compound; symmetry; system; method; remark; result; measured
C4CrNb3; Pm-3m, cubic; +2% biaxial strain parallel to (001), zero out-of-plane strain; MS1; -; "density of states within about 0.2 eV of the Fermi level 0.292 states/eV per atom; spin polarisation near the Fermi level -7.50 %; largest spin moment on one atom 2.446 μB; energy relative to the unstrained cell 18.93 meV/atom; mean in-plane stress, positive in tension 13.58 GPa"; -
AlGaIn6Sb8; R3m, rhombohedral; -; PBEsol; -; "elastic constant C44 19.75 GPa; Poisson's ratio (Hill average) 0.288; Vickers hardness (empirical estimate) 3.323 GPa; longitudinal speed of sound in a polycrystal 3.663 km/s; transverse speed of sound in a polycrystal 1.999 km/s; elastic Debye temperature 206.6 K"; -
Ag4Cu2Ga; I4/mmm; -; HSEsol; -; computed band gap 0.0 eV; -
CoFeSi2Sr; I-4m2, tetragonal; (001) in-plane biaxial strain of +2.25%; HISS; -; "density of states within about 0.2 eV of the Fermi level 0.267 states/eV per atom; energy relative to the unstrained cell 14.84 meV/atom; mean in-plane stress, positive in tension 6.149 GPa"; -
MgS; P4_2/mnm, tetragonal; -; optB88-vdW; -; computed band gap 3.4 eV; -
Mo2NbSb; P4_2/mmc, tetragonal; -; SCAN; doubtful: it includes the strain energy of another functional's geometry; formation energy -0.1 eV/atom; -
Ta2WRu; F-43m; -; LDA; -; "density of states within about 0.2 eV of the Fermi level 0.634 states/eV per atom; mean Fermi velocity 3.641 10⁵ m/s"; -
NiPdZn2; P4/mmm, tetragonal; -; PET-OMat-S (machine-learned potential); -; "elastic constant C44 86.06 GPa; Poisson's ratio (Hill average) 0.328; longitudinal speed of sound in a polycrystal 4.839 km/s; transverse speed of sound in a polycrystal 2.448 km/s; elastic Debye temperature 344.6 K"; -
GaMg2N4P; Pmn2_1, orthorhombic; (001) in-plane biaxial strain of +0.8%; r²SCAN; -; static dielectric constant 9; -
Ba3SrO4; Pm-3m; -; r²SCAN; -; computed band gap 2.5 eV; -
zinc-blende BeSe; -; -; DD-r²SCANH; -; computed band gap 4.0 eV; band gap = 4.2 eV
IrNiPtV; Pmmm, orthorhombic; -; PBEsol; without LO-TO splitting; highest zone-center phonon frequency 238 cm-1; -